DFT results

Ag1 S4 (No. 12) was studied in r2SCAN+rVV10, where its Ag 4d contribution to N(E_F) in states per eV per Ag atom equals 0.11 and its S 3p contribution to N(E_F) in states per eV per S atom equals 0.20.
Al1 B2 Mn5 W2 (No. 127) was studied in r²SCAN, where its volume magnetization μ_0M equals 0.75 T and its spin polarization at the Fermi level equals -7 %.
C1 Co2 Pr2 Si1 (No. 71) was studied in r²SCAN, where its total magnetization excluding 4f moments equals 0.00 μB per formula unit.
Within r²SCAN, Ba3 Ir4 Sn4 (No. 217) is found to have a shortest Ir–Sn distance of 2.64 Å and a shortest Ba–Sn distance of 3.39 Å.
Au3 Fr1 P2 Rb2 (No. 166) was studied in r2SCAN+rVV10 shifted to the HSE06 gap, where its n_o(589 nm) equals 3.50 and its refractive index n_c at 589 nm equals 2.93.
Dy6 Ir1 O12 (No. 148) was studied in r²SCAN (remark: 4f levels left out), where its convex hull distance ΔE_hull equals 0.0 meV/atom, its crystal density equals 8.85 g/cm^3, its total magnetization excluding 4f moments equals 0.00 μB per formula unit and its ΔE_f with SOC equals -3.283 eV/atom.
Within r2SCAN + SOC, cubic MoO3 is found to have a conduction band spin splitting parameter α_c of 0.00 eV Å.
Within r²SCAN, Ca2 Ni3 Rh1 Sn4 (No. 115) is found to have a magnetic moment per atom of 0.0 μ_B/atom.
Cs2BiSb2 (Fmmm) was studied in r2SCAN+rVV10 shifted to the HSE06 gap, where its long-wavelength refractive index equals 3.30, its ε_∞ equals 10.9, its refractive index n (λ = 589 nm) equals 3.56, its double refraction at long wavelengths equals 1.480, its double refraction for 589 nm light equals 1.505 and its energy at which direct absorption first reaches 1 per micrometre equals 0.49 eV.
Y6PdSi2 (P-62m) was studied in r²SCAN, where its absorptive part ε_2 of the interband dielectric function averaged from 800 to 2500 nm equals 31.
Within r²SCAN, NbW4Mo (C2/m) is found to have an imaginary part of the interband dielectric function at 0.5 eV of 40, an imaginary part of the interband dielectric function at 0.75 eV of 22, an imaginary part of the interband dielectric function at 1 eV of 29, an imaginary part of the interband dielectric function at 1.25 eV of 32, an imaginary part of the interband dielectric function at 1.5 eV of 31 and an imaginary part of the interband dielectric function at 2 eV of 25.
In5 Ti3 (No. 11) was studied in r²SCAN, where its V/N equals 20 Å^3/atom.